Computed values

DFT (PBEsol) run on BaAg2SiO3Se in Cmm2, -2% biaxial strain in the (100) plane finished: effective mass of electrons = 0.30 mₑ
PBEsol+D3(BJ) run on AgAlSTe in No. 5, C2 atomic arrangement finished: effective mass of electrons = 0.18 mₑ
DFT (r2SCAN) run on AsCaO6P in No. 149 finished: effective mass of electrons = 0.59 mₑ
HSE06+D3 run on CO2 phase III, uniaxial strain ∥ [100]: +2.4% finished: effective mass of electrons = 0.71 mₑ